rhombohedral Ga5N2P2As in R3m, on the lattice of Al5N2P2As by MACE-MPA-0 (machine-learned potential) (remark: without LO-TO splitting) → highest zone-center phonon frequency 543 cm⁻¹
Ru5Cu in P-62m by PET-MAD-S 1.6 (machine-learned potential) (remark: without LO-TO splitting) → highest zone-center phonon frequency 253 cm⁻¹